Calculated properties

Calculations on substitutional Mg_Al in the a-Al2O3-based stack between Mo(110) electrodes, O excess 6.2 nm⁻² (9.4 Å from the electrode's outer plane at interface 2, in the amorphous Al2O3, at a site bonded to 4 O, 8.9×10¹³ per cm²) with DFT (r2SCAN) (remark: one site in one model; a lone defect's would differ; not checked against measurements) yield a formation energy at the electrode's Fermi level (against hcp Mg and fcc Al) of 1.08 eV. With binary-encounter-Bethe (BEB) theory on G0W0 levels//ωB97X-D3(BJ), we obtain for gaseous Mo(tBu)F5 (name: (tert-butyl)pentafluoromolybdenum) (remark: not checked against measurements) an electron collisional ionisation rate coefficient in a Maxwellian plasma with kT_e = 2 eV of 1.6e-16 m³/s, an electron collisional ionisation rate coefficient in a Maxwellian plasma with kT_e = 3 eV of 1.9e-15 m³/s, an electron collisional ionisation rate coefficient in a Maxwellian plasma with kT_e = 5 eV of 1.7e-14 m³/s and an electron collisional ionisation rate coefficient in a Maxwellian plasma with kT_e = 10 eV of 1.1e-13 m³/s.